Simulation summary

We ran r²SCAN with HSE06 band edges on the point defect Va<sub>In</sub> in ordered CuInSe<sub>1.5</sub>S<sub>0.5</sub> (C2, No. 5) (remark: further charges may be stable) and found that its number of unpaired electrons per defect of charge 0 is 1, its number of unpaired electrons per defect of charge -1 is 0.00 and its number of unpaired electrons per defect of charge -3 is 0.00.
When the point defect Zr<sub>Y</sub> in rubidium terbium yttrium oxide Rb<sub>2</sub>TbYO<sub>4</sub> (P-3m1, No. 164) is calculated with r²SCAN with HSE06 band edges (remark: further charges may be stable), the number of unpaired electrons per defect of charge +1 is 0.00 and the number of unpaired electrons per defect of charge 0 is 1.
We ran r²SCAN with HSE06 band edges on the point defect Si<sub>Ga</sub> in strontium gallium oxide SrGa<sub>2</sub>O<sub>4</sub> (P2<sub>1</sub>/c, No. 14) (on the 4e position, fractional coordinates 0.26, 0.61, 0.93) (remark: further charges may be stable) and found that its number of unpaired electrons per defect of charge +1 is 0.00 and its number of unpaired electrons per defect of charge 0 is 1.
When interstitial Ca in CaTa2O(P4O13)(P2O7) (C2/m) is calculated with r²SCAN with HSE06 band edges (remark: further charges may be stable), the number of unpaired electrons per defect of charge +2 is 0.00 and the number of unpaired electrons per defect of charge +1 is 1.
When the point defect N<sub>S</sub> in zinc-blende CdS is calculated with r²SCAN with HSE06 band edges, the number of unpaired electrons per defect of charge +3 is 2, the number of unpaired electrons per defect of charge +2 is 1, the number of unpaired electrons per defect of charge +1 is 0.00, the number of unpaired electrons per defect of charge 0 is 1 and the number of unpaired electrons per defect of charge -1 is 0.00.
When the point defect La<sub>Ba</sub> in double perovskite Ba<sub>2</sub>NbO<sub>6</sub>Tm is calculated with r²SCAN with HSE06 band edges (remark: further charges may be stable), the number of unpaired electrons per defect of charge +1 is 0.00 and the number of unpaired electrons per defect of charge 0 is 1.
When Tl on Pb's site in NaPbB5O9 (P21/c) is calculated with r²SCAN with HSE06 band edges, the number of unpaired electrons per defect of charge +1 is 0.00, the number of unpaired electrons per defect of charge 0 is 1 and the number of unpaired electrons per defect of charge -1 is 0.00.
When the point defect Cl<sub>O</sub> in monoclinic O<sub>4</sub>SiSr<sub>2</sub> (on the 4e position, fractional coordinates 0.29, 0.0, 0.57) is calculated with r²SCAN with HSE06 band edges, the number of unpaired electrons per defect of charge +1 is 0.00, the number of unpaired electrons per defect of charge 0 is 1 and the number of unpaired electrons per defect of charge -1 is 0.00.